r²SCAN run on trigonal La₂Au₆Sn [P-3m1] finished: electric field gradient Vzz at La = -6.34 ×10²¹ V/m², La-site field-gradient asymmetry parameter = 0.00, magnitude of e²qQ/h at the La site = 31.6 MHz, highest La NQR frequency = 6.77 MHz, electric field gradient Vzz at Sn = 9.17 ×10²¹ V/m², Sn-site field-gradient asymmetry parameter = 0.00
r2SCAN+rVV10 run on CrPSe4 [C2/m] finished: electric field gradient Vzz at Cr = -2.52 ×10²¹ V/m², Cr-site field-gradient asymmetry parameter = 0.20, magnitude of e²qQ/h at the Cr site = 9.16 MHz, highest Cr NQR frequency = 4.61 MHz, electric field gradient Vzz at P = 2.10 ×10²¹ V/m², P-site field-gradient asymmetry parameter = 0.67
r2SCAN+rVV10 run on tetragonal LaYSb [I4/mmm] finished: electric field gradient Vzz at La = -23.0 ×10²¹ V/m², La-site field-gradient asymmetry parameter = 0.36, magnitude of e²qQ/h at the La site = 115 MHz, highest La NQR frequency = 24.2 MHz, electric field gradient Vzz at Y = -3.95 ×10²¹ V/m², Y-site field-gradient asymmetry parameter = 0.00
r²SCAN run on monoclinic La₃YNi₂ [C2/m] finished: electric field gradient Vzz at Y = 5.59 ×10²¹ V/m², Y-site field-gradient asymmetry parameter = 0.02